Calculated properties

* Ag2B2TeSe3 (space group C2): DFT (PBEsol) hole effective mass m_h* harmonically averaged over directions 0.256 m_e, frequency of the highest optical mode at Γ in the computed cell 577.6 cm^-1
* B6SbP5 (space group P31m): r2SCAN meta-GGA hole effective mass m_h* harmonically averaged over directions 0.352 m_e, frequency of the highest optical mode at Γ in the computed cell 828.0 cm^-1, E_mix (ref. BP and BSb, both P63mc) 51.12 meV/atom